Calculated properties

Calculations on C3H10NI (space group P21/m) with r2SCAN+rVV10 shifted to the HSE06 gap yield an onset of direct absorption at 1 per μm of 5.78 eV, a calculated onset above band gap of 0.00 eV, an onset of direct absorption at 10 per μm of 6.09 eV, a direct absorption at 589 nm of 0.00 per μm and an efficiency of an ideal solar cell 0.5 μm thick by direct absorption of 0.0 %.
With r²SCAN, we obtain for Pb8Zn(BO3)6 (space group R-3) a formation energy of -1.93 eV/atom.
Calculations on C8H14ClGaN6S2 (space group P-1) with r2SCAN+rVV10 yield a volume of 10.4 Å³/atom.
Calculations on B4 Ca1 Zr1 (space group P6/mmm) with r²SCAN yield a nearest neighbours (B–B) of 1.85 Å, a nearest neighbours (Zr–B) of 2.54 Å and a nearest neighbours (Ca–B) of 2.77 Å.
Calculations on Ga1 Nb2 Pt9 (space group P4/mmm) with r²SCAN yield a mean Bader charge (Nb) of 1.72 e, a mean Bader charge (Pt) of -0.48 e and a mean Bader charge (Ga) of 0.90 e.
Calculations on Cl6 Rh1 Sc1 (space group C2) with r2SCAN+rVV10 yield a hole density of states mass of 7.2 m_e, an effective density of valence states at 300 K of 4.9e+20 per cm³ and a distance to the next valence band of 0.10 eV.
With r2SCAN + SOC, we obtain for H1 S1 Y1 (space group P-6m2) a valence spin splitting of 0.00 meV and a conduction spin splitting of 0.00 meV.
Calculations on Nb10Ga6C (space group P-31m) with r²SCAN yield a resistivity times mean free path along worst axis of 31.5 ×10⁻¹⁶ Ω m².